Computed values

* c-BN, defect pair of a Mg atom occupying a B lattice site and a Be atom occupying a B lattice site: HSE06 net spin moment at charge 0 2 μB, net spin moment at charge -1 1 μB, net spin moment at charge -2 0 μB
* PdTe [#160], (10-11)-oriented surface, terminated by 2 Te over 2 Pd and, on the other side, terminated by Te over Pd: r²SCAN average surface energy 0.61 J/m^2, half the trace of the mean surface stress tensor (tensile positive) 0.3 N/m
* V [#51], (210)-oriented surface, terminated by V over V: r²SCAN surface energy σ 2.6 J/m^2 [observed: V (bcc, Im-3m): mean surface energy = 2.5 J/m²]
* Pt2PdSn [P4/mmm], (100) surface, ending in PtPd over PtSn and, on the other side, ending in PtSn over PtPd: r²SCAN average surface energy 1.81 J/m^2, half the trace of the mean surface stress tensor (tensile positive) 2.0 N/m
* bixbyite In2O3, In-site vacancy: r²SCAN (remark: the host may rearrange around v_In(+1)) transition level ε(+1/0) measured from the VBM 0.29 eV
* CaGa2As2 [#194], H at an interstitial site: DD-RSH-CAM transition level ε(0/-1) measured from the VBM 0.00 eV, transition level ε(0/-1) measured down from the CBM 0.49 eV
* TiSn3O8 [#71], vanadium atom occupying a Sn lattice site, 2b position, fractional coordinates 0, 0.5, 0.5: r2SCAN with HSE06 band edges transition level ε(+1/0) measured from the VBM 1.76 eV, transition level ε(+1/0) measured down from the CBM 2.00 eV, transition level ε(0/-1) measured from the VBM 2.80 eV, transition level ε(0/-1) measured down from the CBM 0.96 eV
* ZnV2O6 [Pbcn], Ni on Zn's site: r2SCAN with HSE06 band edges transition level ε(+2/+1) measured from the VBM 0.88 eV, transition level ε(+2/+1) measured down from the CBM 2.62 eV, transition level ε(+1/0) measured from the VBM 1.03 eV, transition level ε(+1/0) measured down from the CBM 2.47 eV
* Ga2Al4O9 [#165], neutral Ga-site vacancy, Ga-rich: r²SCAN formation enthalpy 9.9 eV
* Zr5Sn3P [#193], neutral P-site vacancy, P-rich: r²SCAN formation energy before geometry optimization 2.60 eV, net moment change 0.0 μB
* Ti2Ni9Rh [P4/mmm], neutral Rh vacancy, Rh-rich: r²SCAN formation energy before geometry optimization 1.04 eV, net moment change 1 μB
* MgV2O4 [#88], neutral Mg-site vacancy, Mg-rich: r2SCAN+U net moment change 0.0 μB
* Ga3Al2P3S3 [#25], H at an interstitial site, at the allowed chemical potentials that minimize its formation energy: r2SCAN with HSE06 band edges defect formation energy at the valence band maximum (q = +1) -0.30 eV, defect formation energy at the valence band maximum (q = -1) 3.29 eV
* Sr6Al7O16F [#122], O-site vacancy, crystallographic site 16e, x/a = 0.07, y/b = 0.19, z/c = 0.31: DD-RSH-CAM (remark: further charges may be stable) transition level ε(+2/0) measured from the VBM 6.30 eV, transition level ε(+2/0) measured down from the CBM 1.40 eV
* Sr2NiWO6 [#87], (101)-oriented surface, terminated by a half-occupied layer of Ni over O, from the bulk band edges: r2SCAN+U ionization potential 5.0 eV
* HgZn3Se4 [#31], Se interstitial: r2SCAN+rVV10 with HSE06 band edges zero-phonon line for electron capture in charge state +1 1.34 eV, Franck-Condon shift d_FC for capture of an electron by a center of charge +1 0.40 eV, PL peak position for radiative electron capture by the +1 charge state 0.94 eV, spectral width of the emission at T = 300 K (e⁻ capture, initial q = +1) 0.34 eV
* hexagonal GaN, defect pair of a C atom occupying a Ga lattice site and an Al atom occupying a Ga lattice site: HSE06 binding energy of the complex for Al_Ga⁰ + C_Ga⁺² → (Al_Ga–C_Ga)⁺² (positive = bound) -0.03 eV, binding energy of the complex for Al_Ga⁰ + C_Ga⁺¹ → (Al_Ga–C_Ga)⁺¹ (positive = bound) -0.07 eV
* BaPt2P3 [#14], C atom occupying a P lattice site, Wyckoff position 4e (0.46, 0.15, 0.17), at the chemical potential limit most favorable to the defect: r2SCAN with HSE06 band edges (remark: further charges may be stable) defect formation energy with E_F halfway between the VBM and CBM 2.12 eV
* InAlP2 [#115], P-site vacancy: HSE06 transition level ε(-1/-2) measured from the VBM 2.22 eV, transition level ε(-1/-2) measured down from the CBM 0.05 eV
* Rb2CuBr2Cl2 [#64], (001)-oriented surface, terminated by Cl over Rb2CuBr2, from the bulk band edges: r2SCAN+rVV10 electron affinity 5.6 eV
* 4H-SiC [P63mc], Cl on C's site next to P on Si's site: r²SCAN binding energy of the complex for Cl_C⁺² + P_Si⁺¹ → (Cl_C–P_Si)⁺³ (positive = bound) -0.36 eV, binding energy of the complex for Cl_C⁺¹ + P_Si⁺¹ → (Cl_C–P_Si)⁺² (positive = bound) 0.96 eV, binding energy of the complex for Cl_C⁰ + P_Si⁺¹ → (Cl_C–P_Si)⁺¹ (positive = bound) 1.22 eV, binding energy of the complex for Cl_C⁻¹ + P_Si⁺¹ → (Cl_C–P_Si)⁰ (positive = bound) 1.49 eV
* SrTi2O5 [#63], (010)-oriented surface, terminated by 2 O over Sr: r²SCAN displacement of surface oxygen atoms away from the middle of the slab 0.13 Å
* zincblende InP, Ar_i diffusion, net charge 0: HSE06 3D migration barrier 1.03 eV
* SnI2 [#12], (100)-oriented surface, terminated by a half-occupied layer of Sn over I: r2SCAN+rVV10 surface energy σ 0.2 J/m^2